Simulation summary

[GLLB-SC] SnGe3Se4 [Pm], +3% biaxial strain in the (001) plane: electron effective mass m* = 0.31 mₑ